With HSE06 ΔSCF on r2SCAN+rVV10 geometries, we obtain for a surface Zr atom (bonded to 6 O, and to Br of the adsorbate; 1.7 Å below the adsorbate-free surface's top heavy atom) beside reacted HBr (split into Br (on Zr) and H (on O)) on hydroxylated m-ZrO<sub>2</sub>(-111) at a bridging OH coverage of 4.5 nm⁻² (coverage = 0.75/nm2) (remark: its lab check passed, but had no case like this; other products may be lower; less sure for a transition metal in a compound) a Zr 3d5/2 binding energy shift relative to the substrate peak of 0.09 eV.